Simulation summary

crystal; space group; method; result
MnPb3Te4; Pm-3m; r2SCAN+rVV10; net magnetic moment μ 0.0 μ_B/atom
C5Li; Cmmm; DFT-r2SCAN; enthalpy of formation 0.0 eV per atom